Mn$_4$CoAl$_5$ (space group No. 123), +1% biaxial strain in (001), no Poisson relaxation
functional: WC
density of states within about 0.2 eV of the Fermi level: 0.495 states/eV per atom
spin polarisation near the Fermi level: -31.79 %
largest spin moment on one atom: 2.443 μB

CrFe$_5$Ni (space group No. 160)
functional: r²SCAN
remark: doubtful
net moment: 1.84 μB/atom

SnAu$_2$Cl$_8$ (space group No. 2)
functional: HSE06+D3(BJ)
remark: doubtful: it includes the strain energy of another functional's geometry
energy of formation: -0.51 eV/atom

HfZrMoTiO$_8$ (space group No. 16), under uniaxial strain of +1.6% in the [010] direction, other dimensions fixed
functional: sX-LDA
net moment: 0.17 μB/atom

FeCo$_3$ (space group No. 123), keeping the FeRu$_3$ lattice
functional: GGA-PBEsol
remark: doubtful
magnetocrystalline anisotropy (positive for an easy axis): -0.081 meV/atom

ordered Sb$_{1.5}$P$_2$As$_{0.5}$Al (space group No. 160)
functional: GGA-PBEsol
remark: doubtful: it relaxed to a cell whose proportions differ from the given one's by over 8%
density of states within about 0.2 eV of the Fermi level: 0.237 states/eV per atom

Ga2AlB2P5 (space group R3m), R3m order with 29% unlike pairs
functional: HSE
theoretical band gap: 1.48 eV

Ta$_2$Cr$_3$Fe (space group No. 166)
functional: MACE-MPA-0 (machine-learned potential)
volume: 13.7 Å³/atom

In$_2$Au$_4$SbBi (space group No. 69)
functional: r²SCAN
remark: doubtful: it relaxed to a cell whose proportions differ from the given one's by over 8%
density of states within about 0.2 eV of the Fermi level: 0.445 states/eV per atom

C$_4$H$_{12}$Sb$_{10}$S$_8$ (space group No. 2), under 2 GPa pressure
functional: HSE06+D3
volume: 18.5 Å³/atom

NiPt$_3$Te$_4$ (space group No. 69), +1% (001) biaxial strain
functional: r²SCAN
volume: 26.1 Å³/atom

Au$_2$Bi$_2$ZrO$_4$Se$_2$ (space group No. 139)
functional: rev-vdW-DF2
volume: 16.7 Å³/atom

Ni4InSn2Sb (space group I4/mmm)
functional: MACE-MPA-0 (machine-learned potential)
volume: 18.4 Å³/atom

wurtzite cadmium(II) sulfide (space group No. 186), [0001]–[11$\bar{2}$0] shear strain: +1.5%
functional: MS-B86bl
energy relative to the unstrained cell: 0.266 meV/atom
shear stress: 0.225 GPa

Ta$_3$WAl$_{12}$ (space group No. 71), +3% (001) biaxial strain
functional: r²SCAN
remark: doubtful
energy relative to the unstrained cell: 29.56 meV/atom

Se2S (space group P21), -3.6% biaxial strain in the (001) plane
functional: MN15-L
theoretical band gap: 2.17 eV